Compound & Space group & Case & Method & Remark & Result \\
\hline
a-InGaZnO (In:Ga:Zn = 10:1:1) & - & O atom (neighbours In at 2.05 Å (which has 6 O), In at 2.10 Å (5 O), In at 2.10 Å (5 O); 2.07 Å from the defect) at an O vacancy (charge +2; the missing O was bonded to 3 In; nearest metals In at 1.8 Å, In at 2.4 Å, In at 2.5 Å, In at 3.2 Å and In at 3.3 Å), broadening width 1 eV, energies corrected to reproduce the experimental peak in ZnO & r2SCAN with a full core hole & such values missed their lab check; a learned potential made the glass & onset energy of the oxygen K-edge NEXAFS spectrum at the 0.25 Mb level 531.05 eV; intensity-weighted mean energy of the O K-edge absorption (528–548 eV) 538.73 eV; O K-edge NEXAFS peak position (1st of 6) 532.3 eV; energy of the 2nd of 6 maxima in the oxygen K-edge X-ray absorption spectrum 534.2 eV; O K-edge absorption peak energy (3rd of 6 peaks) 537.2 eV; location of the 4th of 6 maxima in the O K-edge absorption cross-section 541.0 eV \\
molybdenum monophosphide & P-6m2, no. 187 & interstitial N atom, most stable interstitial site, N with 1 P + 3 Mo neighbours, P host atoms relaxed away from ideal sites, relative to gas-phase N$_{2}$ & PBEsol on rescaled r2SCAN geometries & not checked against measurements & dissolution energy neglecting zero-point vibrations 2.50 eV; E$_{sol}$ incl. r2SCAN ZPE 2.55 eV \\
tungsten mononitride & Pm-3m, no. 221 & one B atom captured by the W monovacancy, B coordination: 3 N, incl. E$_{f}$(V_W) vs. elemental W, B source: B$_{2}$H$_{6}$, H$_{2}$ released & RPBE on rescaled r2SCAN geometries & not checked against measurements & dissolution energy neglecting zero-point vibrations 2.88 eV; E$_{sol}$ incl. r2SCAN ZPE 2.60 eV \\
Ag(001)/P4mm-KNbO$_{3}$(001)/Ag(001) junction in short circuit & - & 17 cation planes thick, ending in NbO2, fcc Ag strained to fit the film, started as one domain, polarity named as it started, at the interface that the polarization points away from & r2SCAN+rVV10 & not checked against measurements; the film split into two opposed domains, so its polarization and field are only means & areal density of contacts between oxygen in the film and silver in the electrode 12.7 per nm²; minimum O(film)–Ag(electrode) interatomic distance d$_{min}$ 2.48 Å; average length of interfacial contacts between O atoms of the film and Ag atoms of the electrode 2.48 Å; areal density of contacts between niobium in the film and silver in the electrode 25.4 per nm²; minimum Nb(film)–Ag(electrode) interatomic distance d$_{min}$ 3.37 Å; average length of interfacial contacts between Nb atoms of the film and Ag atoms of the electrode 3.37 Å \\
Si(100)-(2×1), with one Br on each dimer atom & - & one impact of a neutral 25 eV Cl atom, incident along the normal, on a line that passes 0.93 Å from Br 2.1 Å above the top and 0.70 Å from Si at the top, slab at 0 K & r2SCAN+rVV10 on r2SCAN geometries & not checked against measurements; one trajectory, not a mean & permanent energy change from the Cl impact (relaxed slab with the Cl and any ejected species at rest, vs. untouched slab and free projectile) 3.04 eV \\
HfO$_{2}$ in the tetragonal P42/nmc phase with 3.12% yttrium and 3.12% vanadium substitution on the cation sublattice & - & cell and ions relaxed to zero stress, single Hf$_{30}$YVO$_{64}$ SQS cell & LDA & the same calculation in r2SCAN+rVV10 missed its lab check; the tetragonal cell is distorted, and is tetragonal only on average; the cell is held, and may deform if free; linear only in small fields & mean static k value at fixed strain 41.4; smallest principal component of the clamped static dielectric tensor 20.4; intermediate principal clamped static permittivity ε^S 40.6; largest principal low-frequency dielectric constant, clamped (fixed strain) 63.3 \\
HfSiO4 & I41/amd & Al on Si's site next to N on O's site, charge +1, spin 1/2, about C1 symmetry, nucleus: Al with 3 O at 1.69 to 1.71 Å and 1 N at 1.94 Å, part of the defect, 1.94 Å from the atom with the most spin & r2SCAN on HSE06 geometries & this charge is never the stable one; the isotropic part lacks core polarization & isotropic ²⁷Al HFCC -21.6 MHz; ²⁷Al dipolar hyperfine coupling b (A$_{∥}$ = a$_{iso}$ + 2b) 0.40 MHz \\
monoclinic HfO2 & P21/c & Si on Hf's site next to a vacancy of Hf, charge -3, C1 symmetry, local vibrational mode: the 2nd highest of 3, mainly a stretch of O-Si & RPBE at r2SCAN's lattice & its lab check passed, but had no case like this & harmonic frequency 987 1/cm \\
gas-phase dissociative ionization e⁻ + AsH2(SMe) → AsH2 + SMe⁺ (rearranged) + 2 e⁻ & - & - & ωB97M-V//ωB97X-D3(BJ) & not checked against measurements & thermochemical threshold at 0 K 10.28 eV \\
elementary step NH$_{3}$* ⟶ NH$_{2}$* + H* on a Ru(10-15) surface precovered with 2,4-dimethylpentadienyl (C7H11) at 1.2 nm⁻² & - & 1.69 nm² cell, dmpd: 2,4-dimethylpentadienyl & optB88-vdW//rev-vdW-DF2 & the same calculation in rev-vdW-DF2 missed its lab check on clean surfaces' barriers; any barrier to entering the layer is left out & E$_{a}$,app (from the gas-phase reactant) -0.23 eV \\
the aqueous equilibrium [Mg(C3H2O4)(H2O)4] ⇌ [Mg(C3H2O4)(OH)(H2O)3]⁻ + H⁺ & - & ligand, in any protonation state: malonate & r2SCAN-D4/SMD//B3LYP-D4 with no outer waters and a literature proton hydration energy & the same calculation in ωB97M-V/SMD missed its lab check; the method's mean absolute error on like measurements is 4.0 log units & dissociation constant (pKa, 25 °C) 15.3 \\
amorphous ternary oxide containing indium and gallium in a mole ratio of 1 to 5 & - & O atom (bonded to 3 Ga at 1.83 to 1.88 Å), pristine, quenched model 3 & r2SCAN with semicore states & such values missed their lab check; a learned potential made the glass & nuclear quadrupole coupling constant C_Q of ¹⁷O 5.89 MHz \\
a-InGaZnO (In:Ga:Zn = 1:1:2) & - & O atom (bonded to 2 Ga and 1 Zn; 3.38 Å from the defect) at interstitial H (charge -1; as H on metal; nearest metals Zn at 1.7 Å, Ga at 1.7 Å, Zn at 2.6 Å, Ga at 3.2 Å and In at 3.3 Å) & r²SCAN & not checked against measurements; a learned potential made the glass; usually not the lowest form at this charge; includes a lasting rearrangement of the glass; without the cell's charged background, about 0.2 eV higher per unit of positive charge; with the core hole its sign may differ & initial-state ΔBE(O 1s) vs. the O mean in the defect-free film 0.23 eV; change in the atom's initial-state O 1s binding energy on introducing the defect 0.01 eV \\
one Zr atom on free-standing pristine monolayer InSe & - & where it lands & r2SCAN+rVV10 & the spin state depends on the k-mesh & Hirshfeld magnetic moment of Zr 2.32 μ_B; net spin magnetization 4 μ_B \\
gaseous WOCl4 & - & name: tetrachlorooxotungsten & binary-encounter-Bethe (BEB) theory on G0W0 levels//ωB97X-D3(BJ) & not checked against measurements & total cross section for ionization by electron impact at 12 eV 0.107 Å²; total cross section for ionization by electron impact at 15 eV 2.12 Å²; total cross section for ionization by electron impact at 20 eV 6.79 Å²; total cross section for ionization by electron impact at 30 eV 13.0 Å²; total cross section for ionization by electron impact at 50 eV 18.0 Å²; total cross section for ionization by electron impact at 70 eV 19.0 Å² \\
reaction Ru(chd)(CO)* → Ru(chd)* + CO* on Ru/Si-terminated CsCl-type RuSi(110) precovered with 14.4 Si per nm² & - & 0.97 nm² cell, chd: 1,3-cyclohexadiene & optB88-vdW//rev-vdW-DF2 & the same calculation in rev-vdW-DF2 missed its lab check on clean surfaces' barriers; the surface itself rearranges; an adsorbed state may be short-lived; the saddle has no imaginary mode on a rigid slab & reverse E$_{a}$ relative to isolated adsorbed products 1.01 eV \\
h-BN & P63/mmc & C on B's site, net spin 1 μB at charge 0 and 0 μB at charge -1 & HISS & such values missed their lab check & FWHM at 0 K of the luminescence from hole capture by a centre of charge -1 0.70 eV \\
α-quartz SiO$_{2}$(10-10) with 7.6 vicinal silanols per nm² & - & C atom (bonded to 3 H and Al; C-Al 1.96 Å) of intact adsorbed AlMe2Cl, adsorbed at a surface density of 0.76 × 10¹⁴ per cm² & PBEsol ΔSCF on r2SCAN+rVV10 geometries & not checked against measurements & C 1s CLS (reference: C bonded to 3 H and Al in AlMe2Cl gas) -0.99 eV \\
diamond (carbon) & - & defect pair of a Ge substitutional and a Mg substitutional, N↑ − N↓ equivalent to 1 μB at q = -1 and 0 μB at q = -2 & r²SCAN & it has rearranged away from the named sites; the pair isn't bound at some charges; one charge would lose its carrier to a band; such barriers missed their lab check, and real ones can be far lower & classical barrier for electron capture at charge state -1 (configuration-coordinate diagram) 0.09 eV; E$_{b}$ (Marcus), electron capture, q = -1 0.09 eV \\
a-InGaZnO (In:Ga:Zn = 4:1:1) & - & O atom (bonded to 2 In, 1 Ga and 1 Zn; 3.65 Å from the defect) at an O vacancy (charge +2; the missing O was bonded to 2 In and 1 Ga; nearest metals In at 2.5 Å, Ga at 2.6 Å, In at 2.6 Å, In at 3.2 Å and In at 3.5 Å) & HSE06 on r2SCAN geometries & such values missed their lab check; a learned potential made the glass; the sign means little, as η is near 1 & nuclear quadrupole coupling constant C_Q of ¹⁷O 1.71 MHz \\
reaction Al(CH3CH(CH2)CH3)(Me-amd)* → Al(CH3CH(CH2)CH3)* + Me-amd* on Al-terminated NiAl(100) & - & Me-amd: N,N'-dimethylacetamidinate & r2SCAN+rVV10//rev-vdW-DF2 & this method puts whole depositions too far uphill & reaction energy with each species adsorbed separately -0.04 eV \\
corundum (aluminum(III) oxide) & - & La at the Al position, ground-state structure at each charge state q & DD-r2SCAN & not checked against measurements & transition level ε(1+/0) measured from the VBM 1.71 eV; pressure dependence of the (+1/0) level above E$_{V}$, d(E$_{T}$ − E$_{V}$)/dP -5 meV/GPa; pressure derivative of the (+1/0) level depth below the conduction-band minimum 55 meV/GPa \\
manganese substituting for Al at the Σ11 (113)[1-10] symmetric tilt grain boundary in L1₂ Al$_{3}$Sc & - & segregant areal density 0.9 nm^-2 & LDA & - & moment on the Mn solute atom 3.00 μ_B \\
gaseous SnCl2(OH)2 & - & name: dichlorodihydroxotin & binary-encounter-Bethe (BEB) theory on G0W0 levels//ωB97X-D3(BJ) & not checked against measurements & energy of the electron-impact ionisation cross-section maximum 77 eV \\